{"compound": "non-crystalline Ga-Zn oxide of metal composition Ga:Zn = 5:1", "system": "Zn atom (bonded to 4 O; 3.69 Å from the defect) at an O vacancy (charge +2; the missing O was bonded to 2 Ga and 1 Zn; nearest metals Ga at 2.0 Å, Ga at 2.1 Å, Zn at 2.5 Å, Ga at 3.6 Å and Zn at 3.7 Å)", "method": "r2SCAN", "remark": "such values missed their lab check; a learned potential made the glass", "QCC C_Q for Zn-67 [MHz]": 45.1, "quadrupolar asymmetry": 0.30}